Simulation summary

Compound, System, Method, Remark, Calculated energy band gap (counting any defect levels) [eV]
"wz-AlN:Zn,Ti with 8.33% Zn and 8.33% Ti as percentages of all cation sites", "(0001) layer biaxially strained by +3%, one Al40Zn4Ti4N48 quasirandom cell, no configurational averaging", DFT-LDA, the same calculation in HSE06 missed its lab check, 1.6